Task: estimate the r2SCAN on HSE06 geometries result for the (V_O + C_Al) complex in sapphire (alumina) (charge 0, spin 1/2, about C1 symmetry, nucleus: O with 4 Al at 1.80 to 2.03 Å, 2.41 Å from the atom with the most spin) (remark: this charge is never the stable one; in a test radical the isotropic part was over 25% off the all-electron value).
Answer: Fermi contact hyperfine coupling a_iso of ¹⁷O -18.7 MHz and anisotropic ¹⁷O hyperfine coupling constant b (A∥ = a + 2b) -6.76 MHz

Q: What does DD-PBE0 on HSE06 geometries give for C on O's site next to interstitial Cu in alpha-quartz SiO2 (space group P3221) (charge 0, spin 1/2, about C1 symmetry, nucleus: O with 2 Si at 1.61 to 1.63 Å, 2.79 Å from the atom with the most spin)?
A: The Fermi contact hyperfine coupling a_iso of ¹⁷O is -4.28 MHz, the anisotropic ¹⁷O hyperfine coupling constant b (A∥ = a + 2b) is -3.10 MHz, the C_Q(¹⁷O) is -5.28 MHz and the spin-up minus spin-down electron count in the atom's Voronoi cell is 0.018 electrons.

Task: estimate the PBEsol on HSE06 geometries result for the point defect Y_Ti in anatase titanium dioxide (charge +1, spin 1, about D2d symmetry, nucleus: O with 3 Ti at 1.92 to 1.99 Å, 2.68 Å from the atom with the most spin, mean of 8 alike) (remark: a lower, rearranged state exists).
Answer: Fermi contact hyperfine coupling a_iso of ¹⁷O -3.85 MHz, anisotropic ¹⁷O hyperfine coupling constant b (A∥ = a + 2b) -4.99 MHz and spin-up minus spin-down electron count in the atom's Voronoi cell 0.063 electrons

Q: What does HSE give for the point defect Ti_Hf in HZO (space group Pc, #7) (polar orthorhombic phase, Hf and Zr in alternate (001) planes, charge +2, spin 1, about C1 symmetry, nucleus: O with 1 Ti at 1.90 Å, 1 Zr at 2.25 Å and 1 Hf at 2.53 Å, 2.75 Å from the atom with the most spin) (remark: a lower, rearranged state exists)?
A: The Fermi contact hyperfine coupling a_iso of ¹⁷O is -25.3 MHz, the anisotropic ¹⁷O hyperfine coupling constant b (A∥ = a + 2b) is -37.5 MHz, the C_Q(¹⁷O) is -7.08 MHz, the quadrupolar asymmetry parameter η_Q is 0.46, the spin-up minus spin-down electron count in the atom's Voronoi cell is 0.477 electrons and the site-projected net spin of s character (PAW sphere) is 0.010 electrons.

Q: What does PBEsol on HSE06 geometries give for the point defect Cr_Zn in zinc oxide (charge +2, spin 1, about C3v symmetry, nucleus: O with 1 Cr at 1.79 Å and 3 Zn at 2.11 Å, 1.79 Å from the atom with the most spin)?
A: The Fermi contact hyperfine coupling a_iso of ¹⁷O is 1.01 MHz, the anisotropic ¹⁷O hyperfine coupling constant b (A∥ = a + 2b) is 3.82 MHz, the C_Q(¹⁷O) is -1.83 MHz and the spin-up minus spin-down electron count in the atom's Voronoi cell is 0.042 electrons.

Q: What does DD-PBE0 on HSE06 geometries give for the point defect Au_i in m-hafnium oxide (charge 0, spin 1/2, about C1 symmetry, nucleus: O with 3 Hf at 2.15 to 2.31 Å and 1 Au at 2.17 Å, 2.17 Å from the atom with the most spin) (remark: this charge is never the stable one)?
A: The Fermi contact hyperfine coupling a_iso of ¹⁷O is -24.8 MHz, the anisotropic ¹⁷O hyperfine coupling constant b (A∥ = a + 2b) is -12.4 MHz, the C_Q(¹⁷O) is -2.98 MHz and the spin-up minus spin-down electron count in the atom's Voronoi cell is 0.069 electrons.

Q: What does PBEsol on HSE06 geometries give for the point defect O_i in monoclinic zirconia (space group P2_1/c, #14) (charge +1, spin 1/2, about C1 symmetry, nucleus: O with 1 O at 1.36 Å and 3 Zr at 2.20 to 2.38 Å, 1.36 Å from the atom with the most spin) (remark: this charge is never the stable one)?
A: The Fermi contact hyperfine coupling a_iso of ¹⁷O is -9.75 MHz, the anisotropic ¹⁷O hyperfine coupling constant b (A∥ = a + 2b) is -31.2 MHz, the C_Q(¹⁷O) is -14.3 MHz and the spin-up minus spin-down electron count in the atom's Voronoi cell is 0.171 electrons.

Q: What does r2SCAN on HSE06 geometries give for the point defect Fe_Ga in beta-gallium oxide (charge +1, spin 2, on the Ga site with 6 O at a mean 2.00 Å, about C1 symmetry, nucleus: O with 1 Fe at 1.84 Å and 2 Ga at 1.90 to 2.06 Å, 1.84 Å from the atom with the most spin) (remark: the ground state is unsure; in a test radical the isotropic part was over 25% off the all-electron value)?
A: The Fermi contact hyperfine coupling a_iso of ¹⁷O is -9.04 MHz and the anisotropic ¹⁷O hyperfine coupling constant b (A∥ = a + 2b) is 3.49 MHz.

Task: estimate the PBEsol on HSE06 geometries result for the (Zn_Ga + Zn_Ga) complex in IGZO (space group P2/m, #10) (Ga and Zn ordered in rows, charge -1, spin 1/2, about Cs symmetry, nucleus: O with 1 Zn at 1.98 Å and 3 In at 2.17 Å, 2.87 Å from the atom with the most spin).
Answer: Fermi contact hyperfine coupling a_iso of ¹⁷O -5.09 MHz, anisotropic ¹⁷O hyperfine coupling constant b (A∥ = a + 2b) -8.86 MHz, C_Q(¹⁷O) -0.67 MHz and spin-up minus spin-down electron count in the atom's Voronoi cell 0.053 electrons

Task: estimate the r2SCAN on HSE06 geometries result for the (V_O + V_Ge) complex in rutile germanium dioxide (charge -1, spin 1/2, about Cs symmetry, nucleus: O with 2 Ge at 1.78 Å, 2.78 Å from the atom with the most spin, mean of 2 alike) (remark: in a test radical the isotropic part was over 25% off the all-electron value).
Answer: Fermi contact hyperfine coupling a_iso of ¹⁷O -10.6 MHz and anisotropic ¹⁷O hyperfine coupling constant b (A∥ = a + 2b) -6.64 MHz

Q: What does r2SCAN on HSE06 geometries give for N on O's site in MgO (space group Fm-3m) (charge 0, spin 1/2, about D3d symmetry, nucleus: O with 6 Mg at 2.08 to 2.11 Å, 3.01 Å from the atom with the most spin, mean of 6 alike) (remark: in a test radical the isotropic part was over 25% off the all-electron value)?
A: The Fermi contact hyperfine coupling a_iso of ¹⁷O is 1.96 MHz and the anisotropic ¹⁷O hyperfine coupling constant b (A∥ = a + 2b) is -0.08 MHz.

Q: What does PBEsol on HSE06 geometries give for the (H_i + N_O) complex in zircon-type hafnium silicate (charge -1, spin 1/2, about C1 symmetry, nucleus: O with 1 Si at 1.61 Å and 2 Hf at 2.21 Å, 2.21 Å from the atom with the most spin) (remark: this charge is never the stable one; not a gapped ground state in this method)?
A: The Fermi contact hyperfine coupling a_iso of ¹⁷O is 2.06 MHz, the anisotropic ¹⁷O hyperfine coupling constant b (A∥ = a + 2b) is -0.60 MHz, the C_Q(¹⁷O) is -2.31 MHz and the spin-up minus spin-down electron count in the atom's Voronoi cell is 0.025 electrons.

Task: estimate the DD-PBE0 on HSE06 geometries result for the (V_In + Mg_In) complex in bixbyite indium oxide (charge -1, spin 1/2, on the In site with 6 O at a mean 2.18 Å and the In site with 6 O at a mean 2.19 Å, about C1 symmetry, nucleus: O with 1 O at 1.31 Å and 1 In at 2.47 Å, with the most spin).
Answer: Fermi contact hyperfine coupling a_iso of ¹⁷O -47.3 MHz, anisotropic ¹⁷O hyperfine coupling constant b (A∥ = a + 2b) -90.0 MHz and spin-up minus spin-down electron count in the atom's Voronoi cell 0.516 electrons